First-principles data

## zircon-type ZrSiO4, (110) facet, 4.7 Å slab
DFT (PBEsol) results
surface formation energy: 1.28 J m⁻²

## NbW in Cmmm, (100) facet, 9.6 Å slab
DFT-LDA results
theoretical bandgap: 0.00 eV

## HfZrTiN3 in P3m1, Ta substituting for Zr, 1 in 4
DFT (PBEsol) results
unit cell dimension a: 3.124 angstrom
lattice parameter c: 7.616 angstrom
average nearest-neighbor distance at the 6-coordinate dopant site: 2.216 angstrom
volumetric strain based on volume per atom: -1.106 %

## GaAl4As3Sb2 in R3m, (11-20) surface, 6.2 Å film
DFT (r2SCAN) results
nearest-neighbor distance averaged over all atoms: 2.488 angstrom
distance between the top and bottom atomic planes of the slab: 4.942 angstrom
shortest interatomic distance: 2.420 angstrom

## SrPb2Sn3O6, 2D slab
DFT (PBE) results
nearest-neighbor distance averaged over all atoms: 2.295 angstrom
z_max − z_min of the atomic positions: 2.308 angstrom
unit cell dimension a: 5.675 angstrom
b-axis length: 17.02 angstrom
mean separation ⟨d⟩ between lead and its 4 closest neighbors: 2.309 angstrom
mean separation ⟨d⟩ between strontium and its 4 closest neighbors: 2.365 angstrom

## WMoC in R3m
PET-OMat-S (machine-learned potential) results
remark: without LO-TO splitting
highest-frequency Γ mode without LO–TO splitting: 612 cm⁻¹

## Pd2GeSi in Pmn2_1, (100) facet, 3.5 Å slab
DFT (PBEsol) results
nearest-neighbor distance averaged over all atoms: 2.331 angstrom
distance between the top and bottom atomic planes of the slab: 2.434 angstrom
shortest interatomic distance: 2.272 angstrom

## CaF2-type nickel disilicide, (110) facet, 7.7 Å slab
PET-OMat-S (machine-learned potential) results
surface formation energy: 1.12 J m⁻²